At the r2SCAN+rVV10 level, the band of the rock of CH3 bonded to Si (mixed with the wag of SiH2 bonded to C and Si; 2 modes per cell) at the reacting site after the step SiH3CH3(g) → SiH2CH3* + H* (at the two atoms of one dimer (bare Si and bare Si)) on clean 2×1-reconstructed Si0.25Ge0.75(001) surface (2.5 nm² cell) (remark: the product may have lower forms) shows an assigned motion's contribution to the vibrational band of 63 %. At the r2SCAN+rVV10 level, the band of the rock of CH3 bonded to N (mixed with the antisymmetric N-C stretch of CH3 bonded to N; the 3rd highest in wavenumber of 3 such; 2 modes per cell) at the reacting site after the step SiMe3(NMe2) → SiMe3* + NMe2* on W(110)-(2×1)-O surface, 0.5 ML O in threefold hollows (1.1 nm² cell) (remark: the product may have lower forms) shows an assigned motion's contribution to the vibrational band of 71 %. At the r2SCAN+rVV10 level, the band of the rock of NH2 bonded to Si (the highest in wavenumber of 3 such; one mode per cell) at the reacting site before the step N-H* + N-Hf(NH2)3* → (N)2Hf(NH2)2* + NH3 (earlier: HfCl4 binds at N-H and loses Cl as HCl, then NH3 replaces the grafted group's Cl with NH2, releasing HCl (three times)) on β-Si3N4(0001) with 6.0 NH2/nm² and 6.0 NH/nm² (1.5 nm² cell) shows an assigned motion's contribution to the vibrational band of 68 %. According to r2SCAN+rVV10, the band of the rock of CH3 bonded to Al and Ru (the higher in wavenumber of 2 such; one mode per cell) at the reacting site after the step AlMe3 → AlMe2* + Me* on Ru(0001), with a quarter layer of O in hcp hollows (2×2) (1.0 nm² cell) (remark: the product may have lower forms) has an assigned motion's contribution to the vibrational band of 66 %. According to r2SCAN+rVV10, the band of the skeletal bend at C bonded to three C and N (mixed with the motion of the slab's own bonds; the lower in wavenumber of 2 such; 3 modes per cell) at the reacting site after the step Si-H* + Mo(NtBu)2(NMe2)2 → Si-Mo(NtBu)2(NMe2)* + HNMe2 on Si(100)-(2×1), with one H on each dimer atom (1.2 nm² cell) (remark: the product may have lower forms) has an assigned motion's contribution to the vibrational band of 23 %. According to r2SCAN+rVV10, the band of the Hf-O stretch of OH bonded to two Hf (mixed with the bend of OH bonded to two Hf; the higher in wavenumber of 2 such; one mode per cell) at the reacting site before the step O-HfCl3* + H2O → O-HfCl2(OH)* + HCl (earlier: HfCl4 binds at O-H and loses Cl as HCl) on hydroxylated (-111)-oriented monoclinic HfO2 surface with 2.3 × 10¹⁴ terminal and 2.3 × 10¹⁴ bridging OH per cm² (1.3 nm² cell) (remark: less sure, as it couples to atoms that were held) has an assigned motion's contribution to the vibrational band of 46 %. At the r2SCAN+rVV10 level, the band of the bend of CH bonded to two C and Hf (mixed with the C-C stretch of CH bonded to two C and Hf; the highest in wavenumber of 6 such; 4 modes per cell) at the reacting site after the step O-H* + HfCp2Cl2 → O-Hf(C5H5)2Cl* + HCl on α-cristobalite SiO2(101) with 4.9 single silanols per nm² (1.6 nm² cell) (remark: the product may have lower forms) shows an assigned motion's contribution to the vibrational band of 54 %. At the r2SCAN+rVV10 level, the band of the bend of OH bonded to two Al and Ru (the lower in wavenumber of 2 such; one mode per cell) at the reacting site after the step Ru(chd)(CO)3 → Ru(chd)(CO)2* + CO (chd = 1,3-cyclohexadiene) on hydroxylated α-Al2O3(0001) surface with 15.3 bridging OH groups per nm² (1.4 nm² cell) (remark: the product may have lower forms) shows an assigned motion's contribution to the vibrational band of 72 %.